vacuum-separated Hf₀.₅Zr₀.₅O₂ (001) slab containing 6 cation planes and constructed from the non-centrosymmetric orthorhombic structure (space group Pca2_1), polar axis c, Hf and Zr in alternate planes, 1×2 cell, with 2 × (OH⁻ added on the positive face and H⁺ added on the negative face), doped with 1 N for O and 1 F for O per 53 Å² cell, dopants in the outermost cation layer at the polarization's negative face; PBEsol on r2SCAN+rVV10 geometries (remark: not checked against measurements); N doping energy relative to HF and NH₃ as reactants and H₂O as product: 0.058 eV per N